DFT results

crystal, symmetry, method, reflectance at a wavelength of 450 nm [%], reflectance at a wavelength of 550 nm [%], reflectance at a wavelength of 633 nm [%], reflectance at a wavelength of 650 nm [%]
hexagonal Ac1 Ga1 Pd1, #187, DFT-r2SCAN, 41, 65, 70, 71
orthorhombic Mo1 Ru3 Sc2, #65, DFT-r2SCAN, 57, 61, 61, 61
hexagonal Pd1 Sb1 Sr1, #187, r2SCAN+rVV10, 51, 40, 34, 32
tetragonal Ca3 La1 Sn12, #123, DFT-r2SCAN, 74, 81, 81, 82
tetragonal B4 La1 Os4, #86, DFT-r2SCAN, 47, 49, 48, 48
orthorhombic Ba2 Si1 Zn1, #38, DFT-r2SCAN, 42, 41, 39, 39
HfRh4Zn2In, P4/mmm, DFT-r2SCAN, 51, 50, 52, 52
cubic Ir7 Mn1, #225, DFT-r2SCAN, 70, 70, 74, 74
orthorhombic Al1 Ni5 Sc12, #71, DFT-r2SCAN, 48, 53, 56, 56
monoclinic Ag2 As2 Se5, #12, r2SCAN+rVV10, 26, 31, 36, 36
orthorhombic La2 Pd3 Zn1, #69, DFT-r2SCAN, 47, 46, 46, 47
orthorhombic Ba2 Sn1 Zn3, #69, DFT-r2SCAN, 38, 40, 52, 53